{"formula": "Ni2In3", "sg": "P-3m1", "case": "Ru replacing Ni (Ru_Ni), 1 in 12", "xc": "PBEsol", "density of states within about 0.4 eV of the Fermi level [states/eV per atom]": 0.388}
{"formula": "Nb4CoAs", "sg": "P4/mcc", "xc": "PBEsol", "density of states within about 0.4 eV of the Fermi level [states/eV per atom]": 0.835}
{"formula": "RhPt2Zn4", "sg": "I4/mmm", "case": "neutral N interstitial (N_i), 28-atom cell", "xc": "r2SCAN+D3(BJ)", "density of states within about 0.4 eV of the Fermi level [states/eV per atom]": 0.283}
{"formula": "Hf4TaSe10", "sg": "C2/m", "case": "neutral Cu interstitial (Cu_i), 30-atom cell", "xc": "r2SCAN+rVV10", "remark": "doubtful: the cells may differ in a second way, such as a distortion that only some of them made, so their differences needn't come from the stated change", "density of states within about 0.4 eV of the Fermi level [states/eV per atom]": 0.210}
{"formula": "MgHf2Zr", "sg": "P4mm", "case": "In replacing Mg (In_Mg), 1 in 9", "xc": "HSE12", "density of states within about 0.4 eV of the Fermi level [states/eV per atom]": 0.666}
{"formula": "MnCo2Sn", "sg": "Fm-3m", "case": "Ga substituting for Co, 12.5% Ga", "xc": "r2SCAN", "density of states within about 0.4 eV of the Fermi level [states/eV per atom]": 0.375, "spin polarisation near the Fermi level [%]": 7.13, "net spin moment of the cell [μB]": 22.37, "largest spin moment on one atom [μB]": 3.603}
{"formula": "Pt3Bi2Se2", "sg": "I213", "case": "Pb replacing Pt (Pb_Pt), 1 in 12", "xc": "HSE06", "density of states within about 0.4 eV of the Fermi level [states/eV per atom]": 0.250}
{"formula": "NbW2MoS8", "sg": "Pmm2", "case": "neutral W vacancy (site 1 of 2), 24-atom cell", "xc": "MS-B86bl", "density of states within about 0.4 eV of the Fermi level [states/eV per atom]": 0.538}